First-principles data

## Ru3Ge7 (Im-3m)
r2SCAN meta-GGA results
density: 8.24 g/cm³
energy above competing phases: 87 meV/atom
cohesive energy: 4.75 eV/atom
states at Fermi level: 0.41 per eV per atom